r²SCAN+rVV10 predicts that the reaction [C5H9O2]* + HfCp(NMe2)3 → NMe2* + [C5H9O2]Hf(C5H5)(NMe2)2* (HfCp(NMe2)3 = (cyclopentadienyl)tris(dimethylamido)hafnium) at a full inhibitor layer of pivalic acid (bound by tBuCOOH → C5H9O2* + ½ H2; 3.4 per nm²), less one molecule per cell, on clean Cu(111) (1.48 nm² cell) has a Bader charge of the reacting Cu atom at the transition state of 0.22 e, a Bader charge of the reacting O atom at the transition state of -1.31 e, a Bader charge of the reacting Hf atom at the transition state of 2.40 e and a Bader charge of the reacting N atom at the transition state of -1.08 e.